Simulation summary

r2SCAN+rVV10 gives RbHTe (Amm2) a volume per atom of 31.3 Å^3/atom. DFT (r2SCAN) predicts that hexagonal IrZn2Ge (P63/mmc, No. 194) has a volume per atom of 15.4 Å^3/atom. DFT (r2SCAN) predicts that Sr2Cu4GaGe3 (P-4m2) has a volume per atom of 18.4 Å^3/atom. DFT (r2SCAN) gives MgRhP (P-62m) a volume per atom of 14.5 Å^3/atom.